We ran SCAN+rVV10 on MgPbS2 (P63mc, no. 186) and found that its average electron effective mass is 0.43 mₑ.

We ran TM on NaAgS (Cmme, no. 67) (remark: doubtful: it relaxed to a cell whose proportions differ from the given one's by over 8%) and found that its average electron effective mass is 0.37 mₑ.

We ran r²SCAN+SOC on NaRb2TlCl6 (R-3) and found that its average electron effective mass is 0.61 mₑ.

When Be2CdZnS4 (P3m1, no. 156) is calculated with AM05, the average electron effective mass is 0.29 mₑ.